Computed values

BaYZn2Ge2 in P-3m1
functional: HSE06 hybrid DFT
electronic DOS in a window of about ±0.2 eV centered on the Fermi energy: 0.512 states/eV per atom

orthorhombic SbSeZn in Pmn2_1, no. 31
functional: DFT (PBEsol)
bulk modulus B: 60 GPa

half-Heusler LiZnAs in F-43m, -1% uniaxial strain along [110]
functional: WC
energy relative to the unstrained structure: 0.652 meV atom⁻¹
stress along the uniaxial loading direction (positive for tension): -1.098 GPa

orthorhombic BiO4P in Cmcm, no. 63, at 4 gigapascals
functional: HSE06+BSE
ground-state direct-exciton binding energy: 0.509 eV
lowest dipole-allowed exciton energy: 5.005 eV
589 nm refractive index with excitonic contributions included: 2.153

Mg6S5 in C2/m
functional: HISS
theoretical direct band gap: 2.122 eV

rhombohedral IrRbSe2 in R3m, no. 160
functional: DFT (PBEsol)
harmonic average of the effective mass of holes over crystal directions: 0.867 m_0
VRH shear modulus G: 33.12 GPa
aggregate Young's modulus Y (VRH): 84.43 GPa
elastic stiffness c11: 132.3 GPa
elastic stiffness c12: 49.01 GPa

orthorhombic Lu2S2Te in Immm, no. 71
functional: PET-OMAD-S (machine-learned potential)
bulk modulus B: 43 GPa

tetragonal Co2P2TiV in P-4m2, no. 115
functional: r2SCAN+rVV10
electronic DOS in a window of about ±0.2 eV centered on the Fermi energy: 0.484 states/eV per atom
electron spin polarization in an energy window around EF: 87.37 %
largest single-site spin moment (m_max): 1.081 μB

rhombohedral CsRbS in R-3m, no. 166
functional: DFT (PBEsol)
lowest zone-center optical phonon frequency (negative if imaginary): 42.58 cm⁻¹

trigonal C4Mo2SiZr in P3m1, no. 156, under biaxial strain of -1% in the (10-10) plane
functional: DFT-LDA
electronic DOS in a window of about ±0.2 eV centered on the Fermi energy: 0.346 states/eV per atom

orthorhombic GeSi2Ti2V in Cmmm, no. 65
functional: PET-MAD-S 1.6 (machine-learned potential)
ΔHf: -0.4 eV per atom

tetragonal CrIrTa2 in P4/mmm, no. 123, at 8 gigapascals
functional: TASK
electronic DOS in a window of about ±0.2 eV centered on the Fermi energy: 0.589 states/eV per atom
avg. Fermi velocity vF: 4.279 10⁵ m/s